r²SCAN+D4 gives SbBrF2 [No. 14] a theoretical Eg of 4.2 eV.